Computed values

Formula & Space group & Case & Functional & Remark & Lowest optical phonon at the zone centre (negative if imaginary) [cm⁻¹] \\
\hline
chlorine azide (N$_3$Cl) & Cmc2$_1$ & - & rVV10 & - & 67.17 \\
CaYNi$_2$ & P4/mmm & - & DFT-PBEsol & - & 96.90 \\
FeGa & Cmcm & - & vdW-DF2 & not the ground state & 68.56 \\
L12 AlCu$_3$ & - & under 3 GPa & DFT (LDA) & - & 173.9 \\